Simulation summary

Formula, System, Theory, Remark, "Core-level C 1s binding-energy shift (relative to C bonded to H, C and N in gaseous imidazole, 1.37 and 1.37 Å from its heavy neighbours, after adding the adsorbate-free surface's work function) [eV]", "Final-state (screening) part of the C 1s shift (relative to C bonded to H, C and N in gaseous imidazole, 1.37 and 1.37 Å from its heavy neighbours, after adding the adsorbate-free surface's work function) [eV]"
clean (111) surface of copper, "C atom (bonded to H, C and N; 3.0 Å above the adsorbate-free surface's top heavy atom) of intact adsorbed imidazole, adsorbed at an areal density of 1.14/nm²", r2SCAN ΔSCF on r2SCAN+rVV10 geometries, not checked against measurements; the hole is probably overscreened in this small cell, -0.15, -2.28